Q: What does r²SCAN+rVV10 give for Bi2Pd3Sr2 [C2/m]?
A: The interband ε2 at 3 eV is 8.9 and the interband ε2 at 5 eV is 5.7.